Relaxed structures from a DFT study of these cases:
- C on O's site with added H near the interface of amorphous HfO2 on amorphous InGaZnO4
- C on O's site near the interface of amorphous HfO2 on amorphous InGaZnO4

They can include metastable forms and reference structures, such as a clean host or a free molecule. Learned potentials proposed many of the starting structures, and made any amorphous part.

A periodic cell (CGa20Hf40In20O159Zn20, charge +4), relaxed in r2SCAN:
260
Lattice="11 0 0 0 11 0 0 0 26.3517" pbc="T T T"
O 7.773 1.063 0.048
O 6.008 8.366 0.058
In 1.926 9.312 0.095
O 5.087 0.027 0.475
Ga 0.93 4.453 0.619
In 9.467 2.202 0.74
O 3.454 7.965 0.724
O 10.345 5.857 0.87
Zn 5.222 1.98 0.977
O 0.191 8.375 1.139
O 4.326 4.93 1.58
Zn 6.931 7.496 1.573
O 7.243 5.434 1.666
O 1.734 5.659 1.714
O 7.305 9.862 1.674
In 4.741 9.493 1.79
In 9.452 9.583 1.839
In 2.047 1.089 1.938
O 1.087 2.987 1.97
Zn 7.363 0.68 2.083
O 2.531 10.047 2.098
Ga 9.017 5.583 2.23
Ga 0.516 6.909 2.308
O 8.751 7.566 2.288
O 9.422 0.718 2.429
O 3.839 2.005 2.37
O 6.617 2.377 2.387
O 9.416 3.683 2.438
In 3.479 6.667 2.463
Zn 3.058 3.81 2.554
Zn 5.874 4.415 2.591
O 5.378 7.716 2.764
O 1.78 7.714 3.376
Zn 7.998 3.008 3.52
O 10.424 5.952 3.566
In 0.287 3.939 3.74
Ga 1.468 9.521 3.651
O 10.454 9.37 3.776
O 1.266 0.487 3.893
O 5.067 10.042 4.034
Zn 4.782 1.929 4.171
O 2.235 4.337 4.242
O 5.206 3.805 4.274
In 10.208 0.523 4.459
O 7.705 6.115 4.472
In 9.261 7.607 4.517
C 5.333 0.072 4.664
O 3.842 6.672 4.679
In 5.912 7.415 4.791
O 7.538 8.718 5.107
O 10.65 2.575 5.156
O 8.228 0.669 5.282
O 7.868 3.407 5.31
O 2.211 9.439 5.382
In 3.829 4.684 5.53
O 3.495 1.959 5.798
Ga 3 7.837 5.843
Ga 7.376 5.041 5.929
O 5.768 10.876 5.967
In 1.958 0.588 6.056
Ga 7.65 10.147 6.145
O 5.728 5.728 6.294
O 10.971 10.687 6.34
Ga 7.725 2.013 6.452
O 10.016 7.491 6.468
O 4.718 8.314 6.603
Zn 0.49 8.743 6.801
Ga 10.708 3.059 6.937
O 1.905 7.294 7.187
Zn 4.326 2.537 7.385
O 0.161 4.76 7.396
Ga 4.727 9.982 7.364
O 8.354 5.012 7.525
O 6.326 2.44 7.583
O 3.469 4.426 7.6
Ga 9.855 6.092 7.624
O 0.909 1.816 7.665
O 9.156 2.241 7.671
O 3.087 10.689 7.712
Zn 5.452 6.872 7.807
O 8.473 10.196 7.765
Zn 1.859 5.544 8.039
In 10.234 0.325 8.249
O 5.854 10.372 8.704
O 7.094 7.218 8.752
O 0.571 9.472 8.76
In 7.722 3.516 8.968
Zn 1.885 2.119 9.227
In 7.528 9.122 9.284
Ga 2.334 9.943 9.259
Zn 5.601 1.18 9.403
O 3.927 2.534 9.369
O 4.454 6.372 9.356
O 10.269 6.673 9.364
Ga 4.138 4.481 9.566
O 3.652 8.871 9.958
O 6.049 4.421 10.13
O 2.307 5.368 10.079
Ga 10.862 8.345 10.077
O 10.034 0.815 10.243
O 7.177 1.897 10.222
O 2.111 0.375 10.331
O 8.991 3.951 10.585
In 6.298 6.582 10.628
Ga 3.108 7.124 10.575
O 9.231 9.031 10.611
Ga 9.606 5.678 10.792
O 1.383 2.683 10.977
O 1.386 7.935 11.063
O 6.427 8.793 11.09
O 5.016 0.559 11.2
Ga 4.822 9.742 11.198
In 8.317 0.602 11.346
Zn 0.537 0.55 11.499
In 3.371 1.742 11.553
Ga 1.67 4.366 11.626
O 8.168 6.428 11.644
Zn 6.706 3.283 11.726
O 3.628 3.926 11.8
O 10.96 5.143 11.919
O 4.5 6.734 11.925
In 9.764 3.214 12.464
In 8.592 8.431 12.593
O 0.211 9.915 12.554
O 4.143 9.338 12.841
O 7.876 2.125 12.857
Ga 4.44 5.168 12.872
Ga 1.03 8.309 12.973
O 8.07 10.487 13.03
O 10.767 1.551 13.124
O 6.168 4.504 13.173
O 2.696 1.006 13.35
O 1.984 6.67 13.43
O 10.38 7.434 13.357
O 1.323 3.918 13.536
Zn 5.478 8.197 13.53
Zn 7.741 5.78 13.737
O 7.196 7.613 13.851
O 9.372 4.574 13.999
Zn 10.261 10.718 13.966
Hf 0.213 5.679 14.121
Zn 3.225 10.289 14.194
Hf 1.425 2.109 14.428
Hf 7.405 0.933 14.634
O 4.185 5.428 14.687
O 1.802 8.819 14.743
O 5.642 2.233 15.063
Hf 2.952 7.082 15.256
O 4.682 8.141 15.346
Hf 5.648 4.209 15.392
O 8.959 10.871 15.401
O 0.656 0.301 15.494
O 8.424 2.344 15.698
O 7.319 5.188 15.688
O 6.064 10.79 15.704
O 2.861 2.585 15.821
O 1.621 5.602 15.829
O 0.083 2.808 15.871
O 10.179 5.987 15.904
O 3.323 10.684 16.08
Hf 9.158 4.252 16.204
Hf 4.488 1.228 16.492
Hf 10.005 1.161 16.566
Hf 1.252 9.697 16.696
Hf 5.815 9.009 16.768
O 7.48 7.988 16.943
O 2.358 7.807 17.128
O 10.765 8.225 17.14
O 5.358 4.299 17.337
Hf 1.734 3.335 17.436
Hf 0.565 6.377 17.439
O 10.845 4.301 17.659
O 10.437 10.575 17.811
O 5.052 7.372 17.922
O 5.819 1.453 18.006
O 8.275 4.61 17.988
Hf 6.725 6.093 18.132
Hf 9.005 8.721 18.137
O 3.434 2.257 18.234
O 9.296 1.982 18.28
O 2.206 10.195 18.338
O 5.056 9.895 18.503
O 7.918 10.367 18.545
O 0.991 1.899 18.552
O 2.078 5.115 18.552
Hf 3.503 8.452 18.954
Hf 5.182 3.192 19.093
O 8.077 7.165 19.218
Hf 9.772 3.787 19.317
O 10.558 6.088 19.339
Hf 9.631 0.422 19.604
Hf 2.496 0.812 19.6
Hf 6.279 0.23 19.697
O 5.854 5.25 19.739
O 1.645 7.731 19.695
O 9.948 8.839 20.002
O 6.795 2.504 20.137
O 4.508 1.238 20.343
Hf 1.35 5.721 20.364
O 0.463 0.129 20.592
O 8.628 4.798 20.617
O 4.25 7.573 20.65
O 2.94 9.889 20.586
O 9.673 2.177 20.731
O 4.094 3.817 20.721
O 0.411 3.985 20.717
O 8.068 0.173 20.887
Hf 9.236 6.745 20.911
Hf 0.783 9.083 21.021
O 2.215 1.94 21.325
O 5.938 9.928 21.401
Hf 4.625 5.675 21.495
Hf 7.393 3.604 21.691
Hf 0.335 2.197 21.839
O 0.15 7.007 21.777
O 7.829 7.854 21.882
O 2.529 5.907 21.994
Hf 4.14 9.235 22.13
Hf 4.058 2.271 22.212
O 6.406 5.272 22.386
Hf 7.863 9.837 22.381
O 2.067 8.65 22.617
O 9.984 9.563 22.606
O 3.969 0.162 22.849
O 6.077 2.392 22.832
O 8.899 5.762 22.925
O 4.101 4.237 23.123
O 8.598 2.981 23.182
O 5.013 7.52 23.191
Hf 1.517 6.924 23.439
O 0.557 0.827 23.477
O 0.322 3.403 23.49
Hf 7.202 6.83 23.543
O 8.454 0.211 23.981
O 7.205 8.841 24.116
O 3.172 2.135 24.198
Hf 9.685 4.427 24.249
Hf 10.328 10.467 24.373
O 6.031 0.279 24.545
Hf 7.23 1.988 24.508
O 0.015 6.091 24.603
O 2.939 6.279 24.808
O 3.611 9.363 24.815
Hf 4.045 0.344 24.857
O 0.534 8.703 24.902
Hf 1.159 2.109 25.01
Hf 4.026 4.259 25.034
O 5.597 5.765 25.174
Hf 4.481 7.533 25.235
O 8.342 6.497 25.315
O 5.482 2.884 25.633
O 8.234 3.591 25.569
Hf 7.122 10.06 25.807
O 10.726 0.871 25.945
O 10.741 3.474 25.941
O 2.278 3.714 25.92
Hf 10.087 7.391 25.857
O 9.152 9.351 25.981
O 2.286 0.536 26.135
Zn 7.067 5 26.148

A periodic cell (CGa20Hf40In20O159Zn20, charge +4), relaxed in r2SCAN:
260
Lattice="11 0 0 0 11 0 0 0 26.3517" pbc="T T T"
O 7.894 1.16 0.136
O 5.942 8.391 0.109
In 1.701 9.324 0.086
O 0.061 0.853 0.361
O 5.037 0.063 0.48
O 4.442 5.593 0.472
O 3.252 8.003 0.528
Ga 0.772 4.423 0.637
Zn 4.947 1.994 0.884
In 9.544 2.234 1.038
O 10.352 5.753 0.971
O 0.111 8.284 1.203
In 4.491 9.395 1.479
Zn 6.827 7.471 1.587
O 7.364 9.912 1.647
O 7.109 5.419 1.729
In 1.599 1.11 1.849
O 1.79 5.491 1.839
In 9.418 9.546 1.874
Zn 7.217 0.772 1.967
O 3.366 2.185 2.044
O 2.371 10.14 1.999
O 0.643 3.072 2.08
In 3.637 6.497 2.214
Ga 8.904 5.575 2.262
O 8.641 7.531 2.337
Ga 0.586 6.855 2.378
O 6.111 2.193 2.578
O 9.053 3.703 2.696
Zn 2.629 3.877 2.734
O 9.148 0.897 2.836
O 5.229 7.832 2.785
Zn 6.359 4.179 3.029
O 1.912 7.723 3.26
O 4.479 4.441 3.515
O 4.727 10.707 3.489
O 10.389 6.014 3.601
Ga 1.569 9.511 3.608
Zn 4.437 2.315 3.67
C 5.842 10.816 3.711
O 10.469 9.354 3.783
O 1.252 0.559 3.949
In 10.987 3.982 3.885
Zn 8.355 2.404 4.115
O 1.899 4.093 4.543
O 7.655 5.974 4.52
In 9.187 7.566 4.544
In 10.292 0.36 4.674
O 3.734 6.66 4.802
In 5.798 7.171 4.769
O 6.853 3.256 4.995
O 7.381 8.615 4.952
O 10.184 2.631 5.236
O 2.559 9.588 5.179
Ga 7.143 10.303 5.321
O 8.313 0.674 5.489
O 3.787 2.098 5.452
In 3.62 4.654 5.584
Ga 7.279 4.801 5.922
Ga 3.057 7.962 5.904
In 2.208 0.618 6.01
O 5.741 0.059 6.157
Zn 5.523 2.095 6.188
O 5.646 5.545 6.315
O 9.891 7.531 6.501
O 0.19 10.645 6.461
O 4.831 8.352 6.604
Zn 0.392 8.723 6.934
Ga 10.738 3.093 6.986
O 1.863 7.441 7.171
Ga 8.005 1.081 7.349
O 0.11 4.834 7.368
O 8.371 4.854 7.397
Ga 4.871 10.014 7.441
O 1.112 1.915 7.505
O 3.263 4.507 7.61
Ga 9.743 6.108 7.641
O 6.616 2.227 7.711
Zn 5.599 6.889 7.747
O 3.173 10.666 7.678
O 9.382 2.213 7.92
O 8.642 10.517 8.027
Zn 1.771 5.677 8.091
In 10.61 0.364 8.479
O 7.259 7.239 8.669
O 0.651 9.454 8.848
O 5.907 10.416 8.858
In 7.818 3.529 9.026
Zn 2.091 2.3 9.111
Ga 4.2 4.525 9.302
O 4.551 6.42 9.274
O 10.31 6.679 9.348
In 7.626 9.168 9.269
Ga 2.432 9.974 9.266
Zn 5.542 1.323 9.447
O 4.003 2.648 9.507
O 3.718 8.89 9.965
O 6.124 4.461 10.052
O 2.405 5.422 10.087
O 2.107 0.468 10.21
Ga 10.927 8.336 10.166
O 7.217 1.915 10.273
O 10.155 0.867 10.409
O 9.094 3.969 10.608
In 6.36 6.592 10.579
Ga 3.191 7.134 10.574
O 9.292 9.021 10.635
Ga 9.668 5.704 10.816
O 1.395 2.766 10.881
O 1.46 7.927 11.103
O 6.496 8.77 11.058
O 5.014 0.606 11.234
Ga 4.922 9.782 11.182
In 8.386 0.632 11.387
In 3.38 1.83 11.542
Zn 0.689 0.569 11.603
Ga 1.712 4.406 11.623
O 8.204 6.435 11.626
Zn 6.738 3.283 11.745
O 0.038 5.229 11.924
O 4.567 6.738 11.89
O 3.519 3.922 12.079
In 9.868 3.22 12.484
In 8.605 8.429 12.598
O 0.267 9.906 12.571
O 4.218 9.367 12.824
O 7.927 2.144 12.89
Ga 4.466 5.212 12.893
Ga 1.074 8.301 13.004
O 8.071 10.479 13.035
O 10.762 1.517 13.181
O 6.189 4.509 13.156
O 2.604 0.965 13.267
O 10.405 7.452 13.372
O 2.027 6.657 13.463
Zn 5.514 8.212 13.537
O 1.171 3.865 13.568
Zn 7.761 5.768 13.729
O 7.219 7.596 13.851
O 9.383 4.589 13.993
Zn 10.263 10.684 13.972
Hf 0.236 5.69 14.138
Zn 3.253 10.299 14.165
Hf 1.422 2.078 14.459
Hf 7.413 0.943 14.635
O 4.252 5.482 14.718
O 1.846 8.822 14.754
O 5.643 2.227 15.053
Hf 2.989 7.091 15.284
O 4.703 8.182 15.345
Hf 5.669 4.204 15.389
O 8.954 10.856 15.41
O 0.647 0.279 15.52
O 8.423 2.34 15.721
O 7.33 5.192 15.7
O 6.073 10.808 15.726
O 2.869 2.582 15.822
O 1.642 5.611 15.843
O 0.092 2.762 15.925
O 10.191 5.995 15.914
O 3.323 10.705 16.063
Hf 9.171 4.251 16.2
Hf 4.497 1.237 16.504
Hf 9.986 1.137 16.586
Hf 1.284 9.703 16.71
Hf 5.831 9.028 16.776
O 7.503 8.028 16.925
O 2.385 7.824 17.145
O 10.787 8.238 17.142
O 5.354 4.261 17.323
Hf 0.577 6.383 17.441
Hf 1.736 3.32 17.454
O 10.857 4.308 17.648
O 5.069 7.388 17.914
O 10.435 10.581 17.858
O 5.822 1.454 18.029
O 8.288 4.596 17.981
Hf 6.725 6.083 18.118
Hf 9.019 8.739 18.13
O 3.429 2.242 18.244
O 9.3 1.974 18.308
O 2.212 10.235 18.361
O 5.062 9.907 18.523
O 2.091 5.091 18.55
O 7.92 10.378 18.584
O 0.991 1.955 18.668
Hf 3.524 8.466 18.967
Hf 5.166 3.203 19.112
O 8.088 7.16 19.186
Hf 9.79 3.788 19.302
O 10.571 6.069 19.331
Hf 9.61 0.427 19.648
Hf 6.259 0.245 19.709
Hf 2.488 0.828 19.669
O 5.807 5.263 19.685
O 1.649 7.71 19.671
O 9.957 8.817 20.003
O 6.778 2.48 20.156
O 4.492 1.26 20.362
Hf 1.369 5.697 20.354
O 8.627 4.79 20.585
O 4.233 7.583 20.646
O 2.903 9.873 20.621
O 0.424 0.128 20.662
O 4.074 3.816 20.738
O 9.611 2.212 20.775
O 0.396 3.986 20.762
O 8.047 0.151 20.942
Hf 9.228 6.732 20.882
Hf 0.809 9.057 20.979
O 2.188 1.927 21.44
O 5.897 9.907 21.44
Hf 4.671 5.689 21.531
Hf 7.518 3.496 21.694
O 0.139 6.986 21.759
Hf 0.296 2.243 21.898
O 7.823 7.828 21.862
O 2.528 5.9 21.975
Hf 4.075 2.339 22.242
Hf 4.11 9.158 22.2
O 6.504 5.178 22.262
Hf 7.737 9.769 22.38
O 2.018 8.635 22.637
O 9.931 9.481 22.614
O 3.961 0.207 22.781
O 6.13 2.41 22.888
O 8.942 5.688 22.924
O 5.028 7.344 23.06
O 8.716 2.86 23.238
O 4.14 4.258 23.159
Hf 1.47 6.877 23.406
Hf 7.213 6.705 23.541
O 0.341 0.849 23.648
O 0.42 3.4 23.556
O 8.414 0.118 24.08
O 7.127 8.784 24.142
O 3.201 2.168 24.292
Hf 9.667 4.398 24.297
Hf 10.258 10.311 24.291
O 3.95 9.229 24.496
O 6.065 0.369 24.638
Hf 7.275 2.053 24.566
Hf 4.056 0.227 24.738
O 0.062 5.994 24.705
O 2.916 6.231 24.687
O 5.843 5.798 24.84
O 0.471 8.604 24.871
Hf 1.216 2.054 25.064
Hf 3.928 4.298 25.109
Hf 4.528 7.341 25.204
O 8.402 6.549 25.308
O 8.128 3.736 25.524
O 5.512 3.045 25.743
O 2.273 0.269 25.796
Hf 7.147 10.044 25.77
O 10.644 3.328 25.94
Hf 10.082 7.308 25.889
O 2.188 3.681 26.039
O 9.182 9.348 26.009
Zn 6.66 4.804 26.286

A periodic cell (CGa20Hf40In20O159Zn20, charge +4), relaxed in r2SCAN:
260
Lattice="11 0 0 0 11 0 0 0 26.3517" pbc="T T T"
O 5.916 8.331 0.115
In 1.851 9.247 0.054
O 7.67 1.041 0.154
O 4.365 5.529 0.421
O 4.934 0.014 0.607
Ga 0.87 4.283 0.735
O 3.318 7.926 0.741
In 9.401 2.168 0.78
O 10.461 5.726 0.95
Zn 5.134 1.946 1.017
O 0.169 8.254 1.162
Zn 6.841 7.35 1.549
O 7.144 5.294 1.708
O 7.269 9.803 1.697
In 4.605 9.358 1.759
In 9.383 9.478 1.788
In 1.907 1.024 1.888
O 0.77 2.776 2.044
Zn 7.258 0.632 2.107
O 1.756 5.253 2.075
O 2.359 10.024 2.113
Ga 8.947 5.48 2.193
In 3.615 6.373 2.239
O 8.685 7.441 2.193
O 3.618 2.1 2.331
Ga 0.56 6.773 2.338
O 9.358 0.646 2.421
O 9.189 3.578 2.579
O 6.318 2.163 2.731
O 5.287 7.604 2.755
Zn 2.811 3.702 3.012
Zn 6.261 4.199 3.066
O 1.876 7.594 3.276
O 4.457 4.712 3.45
O 10.347 5.928 3.575
Ga 1.429 9.344 3.637
In 0.108 3.926 3.746
O 10.418 9.269 3.726
Zn 4.685 1.696 3.898
Zn 8.308 2.543 4.048
O 1.291 0.432 4.053
O 4.688 9.783 4.14
In 10.185 0.374 4.332
O 7.615 6.103 4.463
In 9.134 7.577 4.464
C 4.929 10.876 4.654
O 1.911 3.915 4.769
In 5.721 7.34 4.786
O 7.345 8.713 4.895
O 6.946 3.495 4.971
O 3.651 6.714 4.95
O 8.199 0.735 5.2
O 10.168 2.72 5.175
O 1.81 9.248 5.512
In 3.779 4.708 5.58
O 4.275 2.57 5.765
Ga 7.375 5.015 5.914
Ga 7.338 10.188 5.864
O 5.501 10.873 5.909
Ga 2.874 7.826 6.13
In 1.649 0.293 6.187
Zn 6.065 2.259 6.258
O 5.694 5.658 6.309
O 10.572 0.02 6.367
O 9.889 7.47 6.426
Ga 10.994 3.202 6.771
O 4.636 8.332 6.754
Zn 0.271 8.693 6.953
Ga 8.956 0.908 7.088
O 1.414 2.074 7.347
O 8.463 4.857 7.373
Zn 3.267 2.587 7.538
O 0.217 4.859 7.476
O 1.815 7.427 7.526
O 8.254 10.202 7.456
O 7.3 1.91 7.576
Ga 9.825 6.106 7.641
Ga 4.557 9.94 7.587
O 3.392 4.55 7.745
Zn 5.504 6.866 7.797
O 2.912 10.661 7.767
O 9.862 2.261 8.038
Zn 1.844 5.65 8.291
O 7.194 7.248 8.644
O 0.387 9.589 8.677
O 5.838 10.418 8.695
In 8.009 3.366 8.935
O 4.332 2.481 9.143
In 7.51 9.196 9.162
Zn 5.822 1.22 9.358
In 0.431 1.709 9.36
O 4.594 6.291 9.388
O 10.16 6.808 9.378
Ga 2.088 9.775 9.439
Ga 4.497 4.375 9.466
O 3.684 8.92 9.878
O 6.349 4.384 9.979
Ga 10.678 8.535 10.031
O 2.073 5.903 10.232
O 1.844 0.386 10.289
O 7.383 1.784 10.315
O 1.603 2.998 10.445
O 9.165 3.978 10.513
In 6.46 6.592 10.566
Ga 3.326 7.191 10.555
O 9.098 9.349 10.613
Ga 9.692 5.698 10.822
O 10.219 1.304 10.977
O 1.28 8.487 10.981
O 6.422 8.819 10.977
O 4.972 0.625 11.1
In 3.308 1.822 11.079
Ga 4.872 9.817 11.167
O 3.779 4.063 11.375
In 8.427 0.416 11.494
Ga 1.763 4.53 11.452
O 8.261 6.504 11.618
Zn 6.803 3.123 11.728
O 0.011 5.061 11.925
O 4.655 6.79 11.906
Zn 0.789 0.445 12.013
In 9.836 3.066 12.409
Ga 4.498 5.146 12.716
In 8.634 8.469 12.739
O 10.896 9.905 12.744
O 4.143 9.355 12.769
O 8.004 2.05 12.942
Ga 0.981 8.385 12.94
O 2.636 0.99 13
O 6.148 4.378 13.05
O 7.964 10.429 13.224
O 1.725 4.013 13.33
O 1.96 6.775 13.311
O 10.395 7.378 13.265
O 0.018 1.713 13.459
Zn 5.457 8.151 13.461
Zn 7.677 5.678 13.615
O 7.166 7.522 13.795
O 9.402 4.559 13.894
Hf 0.235 5.656 14.022
Zn 3.273 10.344 14.138
Hf 1.816 2.312 14.334
Zn 10.496 10.86 14.285
O 4.155 5.484 14.499
O 1.794 8.889 14.696
Hf 7.627 0.952 14.77
O 5.917 2.247 15.143
Hf 2.919 7.137 15.16
O 4.662 8.155 15.28
Hf 5.428 4.167 15.404
O 7.154 5.135 15.547
O 0.878 0.292 15.645
O 9.168 10.99 15.624
O 8.793 2.439 15.733
O 3.345 2.815 15.716
O 1.618 5.617 15.72
O 0.631 2.812 15.849
O 10.165 6.026 15.785
O 6.271 10.824 15.831
O 3.581 10.75 15.965
Hf 8.98 4.407 16.114
Hf 4.707 1.242 16.521
Hf 10.336 1.359 16.737
Hf 5.747 9.045 16.735
Hf 1.169 9.636 16.764
O 7.417 8.043 16.93
O 2.298 7.791 17.068
O 10.685 8.197 17.137
Hf 0.5 6.335 17.346
Hf 1.879 3.37 17.39
O 5.314 4.324 17.357
O 10.751 4.23 17.527
O 8.177 4.681 17.935
O 4.968 7.402 17.892
O 10.47 10.589 17.897
O 5.902 1.488 18.112
Hf 8.946 8.754 18.136
O 3.461 2.241 18.224
Hf 6.611 6.128 18.168
O 2.271 10.211 18.274
O 1.004 1.878 18.377
O 9.277 1.96 18.362
O 2.012 5.145 18.476
O 5.048 9.912 18.515
O 7.899 10.382 18.638
Hf 3.464 8.464 18.954
Hf 5.18 3.217 19.162
O 8 7.204 19.206
Hf 9.722 3.813 19.261
O 10.501 6.063 19.252
Hf 2.486 0.805 19.605
Hf 9.542 0.418 19.667
O 5.727 5.305 19.727
O 1.59 7.759 19.668
Hf 6.235 0.21 19.767
O 9.899 8.812 20.006
O 6.761 2.553 20.239
Hf 1.285 5.741 20.309
O 4.475 1.233 20.375
O 8.559 4.809 20.542
O 0.421 0.153 20.574
O 0.386 3.967 20.623
O 4.178 7.58 20.648
O 2.879 9.899 20.582
O 9.591 2.222 20.797
O 4.053 3.8 20.758
Hf 9.164 6.742 20.865
O 7.995 0.174 20.984
Hf 0.726 9.097 21.007
O 2.181 1.938 21.332
O 5.878 9.877 21.448
Hf 4.574 5.673 21.557
O 0.077 6.97 21.727
Hf 0.295 2.231 21.846
Hf 7.482 3.584 21.773
O 2.45 5.873 21.944
O 7.804 7.808 21.898
Hf 4.072 9.159 22.16
Hf 4.031 2.287 22.268
O 6.4 5.227 22.298
Hf 7.776 9.763 22.419
O 1.984 8.633 22.603
O 9.915 9.563 22.601
O 3.906 0.111 22.878
O 6.062 2.385 22.912
O 8.833 5.596 22.896
O 4.063 4.227 23.168
O 4.892 7.439 23.168
O 8.604 2.885 23.315
Hf 1.445 6.88 23.389
O 0.473 0.801 23.466
O 0.293 3.399 23.513
Hf 7.173 6.711 23.59
O 8.342 0.123 24.08
O 7.131 8.754 24.159
O 3.134 2.099 24.259
Hf 9.592 4.423 24.353
Hf 10.258 10.427 24.374
Hf 7.188 1.952 24.572
O 10.993 6.044 24.607
O 5.933 0.269 24.673
O 2.83 6.202 24.71
Hf 3.946 0.226 24.866
O 5.821 5.787 24.864
O 0.447 8.669 24.89
O 3.58 9.238 24.862
Hf 1.072 2.061 24.992
Hf 3.893 4.243 25.129
O 8.436 6.378 25.308
Hf 4.441 7.293 25.325
O 8.151 3.556 25.674
O 5.466 2.974 25.775
Hf 7.065 9.985 25.829
Hf 10.09 7.315 25.878
O 10.642 0.825 25.952
O 10.678 3.405 25.966
O 2.211 3.58 26.049
O 9.103 9.274 25.992
O 2.181 0.45 26.119
Zn 6.654 4.724 26.262
